First-principles data

Ti2RuZn (space group P4/mmm)
functional: HSEsol
calculated E_g: 0.0 eV

SrMgYWO6 (space group Cm), on the lattice of CaMgYWO6
functional: hybrid DFT (HSE06)
calculated E_g: 0.0 eV